First-principles data

HSE06 ΔSCF on r2SCAN+rVV10 geometries run on hydroxylated m-ZrO2(-111) at a bridging OH coverage of 4.5 nm⁻², C atom (in C6H4N3; bonded to N and 2 C; one of 2 alike) of reacted benzotriazole (split into C6H4N3 (on Zr) and H (on O)), coverage 0.75 per nm² (remark: its lab check passed, but had no case like this; other products may be lower) finished: core-level C 1s binding energy (from the vacuum level of the adsorbate-free surface, calibrated to one measured line) = 290.29 eV
PBEsol ΔSCF on r2SCAN+rVV10 geometries run on clean Ru(0001), C atom (in C9H10O3Ru; bonded to 2 H and C, and to 3 Ru of the surface) of reacted tricarbonyl(2,3-dimethylbutadiene)ruthenium (split into C8H10O2Ru (on Ru) and CO (on Ru)), coverage 0.99 per nm² (remark: its lab check passed, but had no case like this; other products may be lower) finished: core-level C 1s binding energy (from the Fermi level, calibrated to one measured line) = 284.77 eV
PBEsol ΔSCF on r2SCAN+rVV10 geometries run on β-Si3N4(0001) slab terminated by 6.0 NH2 and 6.0 NH per square nanometer of surface, C atom (in C7H13N2Zr; bonded to 3 H and N; one of 2 alike) of the adsorbed product of the step N-Zr(C5H5)(NMe2)2* + NH3 → N-Zr(C5H5)(NH2)(NMe2)* + HNMe2 (earlier: ZrCp(NMe2)3 binds at N-H and loses NMe2 as HNMe2), coverage 0.67 per nm² (remark: its lab check passed, but had no case like this; the product may have lower forms) finished: core-level C 1s binding energy (from the vacuum level of the adsorbate-free surface, calibrated to one measured line) = 289.68 eV
r2SCAN ΔSCF on r2SCAN+rVV10 geometries run on Si0.5Ge0.5(100)-(2×1), with one H on each dimer atom, C atom (in C5H9O2; bonded to 2 C and O) of reacted acetylacetone (enol) (turned into C5H9O2 (with H from the slab, on Si)), coverage 0.82 per nm² (remark: one random arrangement of the alloy; other products may be lower) finished: core-level C 1s binding energy (from the vacuum level of the adsorbate-free surface, calibrated to one measured line) = 290.66 eV